Task: estimate the r2SCAN+SOC result for a neutral Al-on-Mg antisite (site 2 of 2) in tetragonal Mg$_{3}$Ag$_{12}$Al intermetallic (P4/mmm) (32-atom cell, μ$_{i}$ = μ$_{i}$(pure element)) (remark: doubtful: it includes the strain energy of another functional's geometry).
Answer: energy of formation 0.41 eV

Q: What does r2SCAN+SOC give for trigonal Ga$_{5}$AlN$_{3}$As$_{3}$(10-10) surface (P31m) (d$_{slab}$ = 10.7 Å)?
A: The computed band gap is 0.31 eV.

Q: What does EAM (force field) give for tetragonal ZrPd$_{3}$ intermetallic (I4/mmm)?
A: The lowest optical phonon frequency at Γ (imaginary shown as negative) is 118.1 cm⁻¹.

Q: What does PBEsol give for monoclinic strontium calcium zirconium oxide (SrCa$_{3}$Zr$_{4}$O$_{12}$) (Pm)?
A: The median optical transition energy E$_{med}$ is 7.931 eV and the mixing enthalpy with respect to Pnma SrZrO$_{3}$ and Pnma CaZrO$_{3}$ is 6.409 meV/atom.

Task: estimate the PET-MAD-S 1.6 (machine-learned potential) result for monoclinic Cs$_{2}$Cd$_{2}$SPo$_{2}$ (C2/m) (remark: without LO-TO splitting).
Answer: maximum zone-center phonon frequency (no LO-TO splitting) 318 cm⁻¹

Q: What does PBEsol give for Sb substituting for S (site 4 of 4) in MgCd5S6 (R3) (4.17% Sb)?
A: The M$_{tot}$ per cell is 1 μB and the largest local magnetic moment (spin contribution) is 0.263 μB.

Q: What does PBEsol give for Se at the Al position in chalcopyrite copper aluminium disulphide (1 out of 8) (remark: doubtful)?
A: The substitution energy E$_{sub}$ is 4.41 eV.

Q: What does r²SCAN give for tetragonal BaAu$_{2}$AlSn intermetallic (P4/nmm)?
A: The D(E) averaged from about 0.4 eV below to about 0.4 eV above E$_{F}$ is 0.444 states/eV per atom.

Q: What does LDA give for a neutral Sc vacancy (10-fold site) in monoclinic scandium cobalt silicide (Sc$_{2}$CoSi$_{2}$) (C2/m) (simulation box of 30 atoms)?
A: The D(E) averaged from about 0.4 eV below to about 0.4 eV above E$_{F}$ is 0.702 states/eV per atom.

Task: estimate the SCAN+rVV10 result for orthorhombic CrMo$_{3}$Fe$_{2}$ intermetallic (Amm2) (remark: doubtful: it includes the strain energy of another functional's geometry).
Answer: formation energy per atom 0.15 eV atom⁻¹

Q: What does SevenNet-l3i5 (machine-learned potential) give for a neutral F vacancy (site 2 of 3) in orthorhombic cesium yttrium fluoride (CsY$_{2}$F$_{7}$) (Cmmm) (40-atom cell, μ$_{i}$ = μ$_{i}$(pure element))?
A: The energy of formation is 5.27 eV.

Q: What does LDA give for the (10-10) surface of UPtAl (P-62m) (11.9 Å film) (remark: doubtful: it includes the strain energy of another functional's geometry)?
A: The surface energy is 2.02 J m⁻².